Simulation summary

Calculations on SnC (P63mc) (-1.5% uniaxial strain along [1-100]) with DFT-PBEsol yield a mean electron mass of 0.09 electron masses.
With PBEsol+D3(BJ), we obtain for cubic Li8S3O (No. 221) (+1.5% (001) biaxial strain) a mean electron mass of 0.51 electron masses.
With DFT (r2SCAN), we obtain for monoclinic ordered Mg0.375Zn0.625O (No. 6) (+2% strain applied along the [001] axis) a mean electron mass of 0.28 electron masses.
Calculations on tetragonal SrAl2SnO6 (No. 121) with DFT (r2SCAN) yield a mean electron mass of 0.37 electron masses.
Calculations on PbZnO2 (P4/nmm) (+1% biaxial strain in the (001) plane) with DFT (r2SCAN) yield a mean electron mass of 0.29 electron masses.
Calculations on orthorhombic CsCuS2 (No. 63) with DFT (LDA) yield a mean electron mass of 0.95 electron masses.
With DFT (r2SCAN), we obtain for trigonal S (No. 154) (remark: doubtful: it relaxed to a cell whose proportions differ from the given one's by over 8%) a mean electron mass of 1.51 electron masses.
Calculations on tetragonal LiH2N (No. 138) with PBE+D3(BJ) yield a mean electron mass of 0.53 electron masses.
With DFT-PBE, we obtain for YSc2In2N5 (R3m) (+3% biaxial strain in the (0001) plane) a mean electron mass of 0.62 electron masses.
With GLLB-SC, we obtain for MgPb2S2Se (Imm2) (+0.5% biaxial strain in the (100) plane) a mean electron mass of 0.28 electron masses.
With DFT (r2SCAN), we obtain for orthorhombic TaVO5 (No. 25) a mean electron mass of 2.23 electron masses.
With SCAN, we obtain for cubic RbPbBr3 (Pm-3m) a mean electron mass of 0.21 electron masses.
Calculations on H4NF-I with DFT-PBEsol yield a mean electron mass of 0.63 electron masses.
Calculations on cubic double perovskite ScPb2TaO6 with DFT (r2SCAN) yield a mean electron mass of 0.29 electron masses.
With PBE+D3(BJ), we obtain for SrZrO2I2 (P4mm) a mean electron mass of 0.72 electron masses.
With DFT-PBEsol, we obtain for ZrSiC2 (P3m1) a mean electron mass of 3.35 electron masses.
With DFT (r2SCAN), we obtain for tetragonal AlHf2TaO8 (No. 82) a mean electron mass of 1.34 electron masses.
With DFT (LDA), we obtain for cubic Mg3NH3 (No. 221) a mean electron mass of 0.32 electron masses.
With r2SCAN+D3(BJ), we obtain for Sc2Cl3Br3 (R3) (remark: doubtful) a mean electron mass of 2.85 electron masses.
With DFT (LDA), we obtain for RbKH4N2 (Pm) (-1.5% uniaxial strain along [100]) a mean electron mass of 0.39 electron masses.
With DFT-PBEsol, we obtain for β-Si3N4 (P63/m) (+0.75% biaxial strain in the (0001) plane) (remark: doubtful) a mean electron mass of 0.50 electron masses. In experiments on Si3N4 (amorphous), the electron mass is 0.5 m_e (film, approximate value).
Calculations on double perovskite Cs2AgAsCl6 (Fm-3m) with DFT-PBEsol yield a mean electron mass of 0.33 electron masses.
With PBE+D3, we obtain for monoclinic BiSb3Se4Te2 (No. 6) (+1.5% (001) biaxial strain) (remark: doubtful: the gap is so narrow that the bands may be inverted) a mean electron mass of 0.12 electron masses.
With GLLB-SC, we obtain for smithsonite (ZnCO3) (R-3c) (+1.5% biaxial strain in the (0001) plane, other dimensions held) a mean electron mass of 0.70 electron masses.
Calculations on monoclinic GdInGa2O6 (No. 8) with DFT-PBE yield a mean electron mass of 0.25 electron masses.
With PBE+D3(BJ), we obtain for W4Se5Te3 (P3m1) a mean electron mass of 0.54 electron masses.
With GLLB-SC, we obtain for orthorhombic CaGe6N8 (No. 44) a mean electron mass of 0.72 electron masses.
With DFT-PBE, we obtain for trigonal ZrSi5C6 (No. 157) a mean electron mass of 0.59 electron masses.
With GFN1-xTB (tight binding), we obtain for orthorhombic AlB3N4 (No. 44) (remark: doubtful: it relaxed to a cell whose proportions differ from the given one's by over 8%) a mean electron mass of 1.39 electron masses.
With DFT-PBEsol, we obtain for monoclinic GaAlAsP (No. 6) ([010] axis strained by -4.5%, remaining dimensions unchanged) a mean electron mass of 0.30 electron masses.
With DFT (LDA), we obtain for hexagonal CsMgCl3 ([0001] axis strained by +1.5%, remaining dimensions unchanged) a mean electron mass of 0.34 electron masses.
Calculations on hexagonal KSrCO3F (No. 187) (+1.5% strain applied along the [0001] axis) with DFT (r2SCAN) yield a mean electron mass of 0.61 electron masses.